{"compound": "AlN", "space_group": "Fm-3m", "system": "-3.6% biaxial strain in the (001) plane, other dimensions held", "method": "r2SCAN", "strain energy [meV per atom]": 48.96, "half-trace of the in-plane stress tensor (compression negative) [GPa]": -29.24}
{"compound": "LiSrP", "space_group": "P6̄m2, hexagonal", "system": "+2.4% (112̄0) biaxial strain, out-of-plane dimension fixed", "method": "SG4", "strain energy [meV per atom]": 7.974, "half-trace of the in-plane stress tensor (compression negative) [GPa]": 2.428}
{"compound": "wurtzite ZnO", "system": "+1.6% (101̄0) biaxial strain, out-of-plane dimension fixed", "method": "PBEsol", "strain energy [meV per atom]": 4.371, "half-trace of the in-plane stress tensor (compression negative) [GPa]": 4.831}
{"compound": "Ga₃P₂As", "space_group": "I4̄m2, tetragonal", "system": "(001)-plane biaxial strain: -3%", "method": "SCAN", "strain energy [meV per atom]": 17.43, "half-trace of the in-plane stress tensor (compression negative) [GPa]": -4.708}